Computed values

| compound | case | functional | remark | result |
|---|---|---|---|---|
| cluster of 2 Mo atoms on α-cristobalite SiO₂(101) with 4.9 surface F per nm² | lowest-lying isomer found, unreacted with the support | HSE06+D3(BJ)//r2SCAN+rVV10 | the same calculation in r2SCAN+rVV10 missed its lab check; rests on an intact structure that is metastable against reacting with the surface | binding energy per atom against isolated adatoms (positive if bound) 1.14 eV; energy to detach one atom as an isolated adatom 2.28 eV |
| amorphous InGaZnO₄ quenched at 3 K/ps | Zn atom (bonded to 4 O; to 5 O without the defect; 3.63 Å from the defect) at interstitial H (charge -1; as H on metal; nearest metals Zn at 1.6 Å, Zn at 1.7 Å, Ga at 2.7 Å, In at 2.9 Å and In at 3.3 Å) | DFT-r2SCAN | such values missed their lab check; a learned potential made the glass; usually not the lowest form at this charge | quadrupole coupling C_Q of ⁶⁷Zn 21.4 MHz; field-gradient asymmetry η 0.13 |